First-principles data

gas-phase reaction GeCl3(NiPr2) → GeHCl3 + iPrN=CMe2 by CCSD(T)//PBE0-D3(BJ) (remark: not checked against measurements) -> reaction enthalpy at 298 K 92.6 kJ/mol
gas-phase reaction Al(iPr-amd)(C2H5)2 → Al(CH3CH(CH3)NC(CH2)NCH(CH3)CH3)(C2H5) + C2H6, iPr-amd: N,N'-diisopropylacetamidinate by ωB97M-V//PBE0-D3(BJ) (remark: not checked against measurements) -> reaction enthalpy at 298 K 138.4 kJ/mol
TaI$_5$ + Al(CH$_3$)$_2$Cl → TaClI$_4$ + Al(CH$_3$)$_2$I (gas-phase ligand exchange) by ωB97M-V//ωB97X-D3(BJ) (remark: not checked against measurements) -> enthalpy of reaction at 298 K -6.2 kJ/mol, reaction Gibbs energy Δ$_r$G at 100 °C and 1 bar -10.2 kJ/mol, reaction Gibbs energy Δ$_r$G at 200 °C and 1 bar -11.6 kJ/mol, reaction Gibbs energy Δ$_r$G at 300 °C and 1 bar -13.0 kJ/mol, reaction Gibbs energy Δ$_r$G at 400 °C and 1 bar -14.6 kJ/mol
gas-phase reaction Si(OCH3)3(CH2CH2CH3) + SiH(NH2)3 → SiH(OCH3)2(CH2CH2CH3) + Si(NH2)3(OCH3), second reactant: a molecular model of a hydride on nitride; surface modeled: silicon nitride by r²SCAN-D4//ωB97X-D3(BJ) (remark: not checked against measurements) -> enthalpy of reaction at 298 K 1.2 kJ/mol
gas-phase oxidative addition Pt(CH3)2(cod) + H2O → PtH(CH3)2(cod)(OH), cod: 1,5-cyclooctadiene by r²SCAN-D4//ωB97X-D3(BJ) (remark: the same calculation in ωB97M-V missed its lab check on transition metals' reaction enthalpies; the path may end in a higher isomer of the product) -> enthalpy of reaction at 298 K 85.5 kJ/mol
the gas-phase reaction TaCp(CO)4 → Ta(CO)4 + Cp by rev-vdW-DF2//PBE0-D3(BJ) (remark: not checked against measurements) -> reaction enthalpy at 298 K 485.0 kJ/mol
WF$_6$ + SiCl$_4$ → WClF$_5$ + SiCl$_3$F (gas-phase ligand exchange) by PBE0-D3(BJ)//ωB97X-D3(BJ) (remark: not checked against measurements) -> enthalpy of reaction at 298 K -11.8 kJ/mol
gas-phase reaction RuI3 → RuI2 + I by r²SCAN-D4//PBE0-D3(BJ) (remark: not checked against measurements; spin-orbit coupling is treated only roughly) -> reaction enthalpy at 298 K 192.5 kJ/mol
gas-phase reaction SiH3(OMe) → SiH4 + HCHO by CCSD(T)//PBE0-D3(BJ) (remark: not checked against measurements) -> reaction enthalpy at 298 K 167.0 kJ/mol
gas-phase reaction Mo(NEt2)6 → Mo(NHEt)(NEt2)5 + C2H4 by PBE0-D3(BJ) (remark: not checked against measurements; a species has a lower, rearranged form) -> reaction enthalpy at 298 K 55.8 kJ/mol, reaction entropy at 298 K and 1 bar 190 J/(mol K)
homogeneous gas-phase silylation step RuCl4 + SiH4 → Ru(SiH3)Cl3 + HCl by CCSD(T)//ωB97X-D3(BJ) (remark: not checked against measurements; a ground state's spin is unsure; a species has a lower, rearranged form) -> enthalpy of reaction at 298 K -53.8 kJ/mol
gas-phase reaction MoOF3 + H2 → Mo(O)HF2 + HF by r²SCAN-D4//PBE0-D3(BJ) (remark: not checked against measurements) -> reaction enthalpy at 298 K 82.5 kJ/mol
gas-phase insertion pathway from NiCl$_2$ + SiH$_2$ to Ni(SiH$_2$Cl)Cl by ωB97M-V//ωB97X-D3(BJ) (remark: this method missed its lab check on transition metals' reaction enthalpies; a species has a lower, rearranged form; the bond is only partly broken in the product) -> enthalpy of reaction at 298 K -214.7 kJ/mol, reaction Gibbs energy Δ$_r$G at 100 °C and 1 bar -158.4 kJ/mol, reaction Gibbs energy Δ$_r$G at 200 °C and 1 bar -143.4 kJ/mol, reaction Gibbs energy Δ$_r$G at 300 °C and 1 bar -128.5 kJ/mol, reaction Gibbs energy Δ$_r$G at 400 °C and 1 bar -113.7 kJ/mol
gas-phase reaction WO2Cl → WO2 + Cl by CCSD(T)//PBE0-D3(BJ) -> reaction enthalpy at 298 K 447.8 kJ/mol
gas-phase reaction Ta(OEt)5 → TaH(OEt)4 + MeCHO by ωB97M-V//PBE0-D3(BJ) (remark: not checked against measurements) -> reaction enthalpy at 298 K 193.5 kJ/mol, reaction free energy at 298 K and 1 bar 139 kJ/mol, reaction free energy at 500 K and 1 bar 101 kJ/mol, reaction free energy at 700 K and 1 bar 62 kJ/mol
gas-phase protolysis Rh(C2H4)2(acac) + HCOOH → Rh(C2H4)2(HCOO) + Hacac, Hacac: acetylacetone (enol), acac: acetylacetonate by ωB97M-V//ωB97X-D3(BJ) (remark: this method missed its lab check on transition metals' reaction enthalpies) -> enthalpy of reaction at 298 K 44.6 kJ/mol, reaction Gibbs energy Δ$_r$G at 100 °C and 1 bar 34.0 kJ/mol, reaction Gibbs energy Δ$_r$G at 200 °C and 1 bar 31.1 kJ/mol, reaction Gibbs energy Δ$_r$G at 300 °C and 1 bar 28.3 kJ/mol, reaction Gibbs energy Δ$_r$G at 400 °C and 1 bar 25.4 kJ/mol